First-principles data

With optB86b-vdW, we obtain for TlYF6 (space group Amm2, no. 38) a magnetic moment of 0.00 μB/atom. Calculations on Yb2O3 (space group R-3c) with DFT (r2SCAN) yield a magnetic moment of 0.40 μB/atom. Calculations on ZnBe3O4 (space group P-43m, no. 215) with r²SCANh yield a magnetic moment of 0.00 μB/atom. Calculations on NdRuSi (space group P4/nmm, no. 129) with DFT-PBE (remark: 4f moments left out) yield a magnetic moment of 0.00 μB/atom. With r²SCAN+rVV10, we obtain for TlBiO2Br (space group P4/mmm, no. 123) a magnetic moment of 0.00 μB/atom. Calculations on Tl2Ti2O7 (space group C2, no. 5) with hybrid DFT (HSE06) yield a magnetic moment of 0.00 μB/atom. Calculations on NaGaO2 (sodium gallate) (space group I-42d, no. 122) with r²SCAN+rVV10 yield a magnetic moment of 0.00 μB/atom. Calculations on BaCdSe2 (space group I4/mcm, no. 140) with r²SCANh yield a magnetic moment of 0.00 μB/atom. With DFT (r2SCAN), we obtain for Ba2AcBiO6 (space group I4/m) a magnetic moment of 0.00 μB/atom. With DFT-PBE, we obtain for Ni3Ga (space group Pm-3m, no. 221) a magnetic moment of 0.20 μB/atom. Experiment gives Ni3Ga (Pm-3m) a saturation moment per atom of 0.122 μB (doped with 1 at.% Fe; printed per Fe atom, magnetization). Calculations on LuU2O6 (space group Immm) with DFT (r2SCAN) yield a magnetic moment of 0.33 μB/atom. With DFT-PBE, we obtain for NaGaSe2 (space group Pna21, no. 33) a magnetic moment of 0.00 μB/atom. With DFT (r2SCAN), we obtain for NbSBr (space group R3m, no. 160) a magnetic moment of 0.00 μB/atom. With DFT-PBE, we obtain for ScCuSn (space group R3m) a magnetic moment of 0.00 μB/atom. With hybrid DFT (HSE06), we obtain for CaZrO3 (calcium zirconium oxide) (space group R-3c, no. 167) a magnetic moment of 0.00 μB/atom. Calculations on LiMnPtSn (space group F-43m, no. 216) with DFT-PBE yield a magnetic moment of 1.00 μB/atom.